Crystal & Symmetry & System & Method & Electron affinity [eV] \\
\hline
RbGaP & C2/m & (010) surface plane, 5.9 Å thick & r2SCAN & 2.24 \\
AuRhO2 & P63/mmc & (10-10) surface, 8.0 Å film & HSE06 & 4.26 \\
BaPb$_2$F$_5$I & P4/nmm & (100) surface plane, 9.0 Å thick & PBEsol & 3.50 \\
scandium aluminate & P2$_1$/m & (010) surface plane, 11.3 Å thick & r2SCAN & 1.44 \\
CsK2At3 & P-3m1 & (10-10) surface, 13.5 Å film & r2SCAN+rVV10 & 1.94 \\
lithium orthoantimonate & P2/c & (010) surface plane, 12.2 Å thick & rSCAN & 4.25 \\
BaSr$_2$FeO$_5$ & Immm & (010) surface plane, 5.8 Å thick & r2SCAN & 4.48 \\
K$_2$MgGeS$_4$ & C2 & (100) surface plane, 7.1 Å thick & WC & 1.57 \\
orthorhombic silver indium selenide & - & (010) surface plane, 4.3 Å thick & optB86b-vdW & 4.12 \\
Cs$_3$H$_2$F & I4/mmm & (110) surface plane, 9.2 Å thick & PBEsol & 0.64 \\
KAuTe2 & P4/mbm & (100) surface, 8.0 Å film & r2SCAN & 4.33 \\
CoTeI & P2$_1$/m & two-dimensional crystal, 1-layer & HSE06 & 3.94 \\